First-principles data

cubic lanthanum sesquioxide in Ia-3, P at an interstitial site; G0W0@r²SCAN + r²SCAN relaxation energies (remark: a lower state may be missing; r2SCAN misplaces the host's 4f levels; the host's gap may be too narrow; not converged with the cell's size; not checked against measurements); transition level above valence band (-1/-3) 3.84 eV